Simulation summary

PBEsol predicts that a substitutional bismuth impurity at the selenium site in a sheet of SnSe2 (substitution level 1/24) has a substitution energy E_sub of 1.79 eV. AM05 predicts that a substitutional bismuth impurity at the selenium site (4-fold site) in CuBSe2 in #12 (substitution level 1/16) (remark: doubtful: it includes the strain energy of another functional's geometry) has a substitution energy E_sub of 1.82 eV. SevenNet-0 (machine-learned potential) gives a substitutional arsenic impurity at the sulfur site (6-fold site) in CuUCsS3 in #63 (substitution level 1/18) a substitution energy E_sub of 1.78 eV. PBEsol gives a substitutional gold impurity at the copper site in AlCuPt2 in #123 (substitution level 1/8) a substitution energy E_sub of 0.68 eV.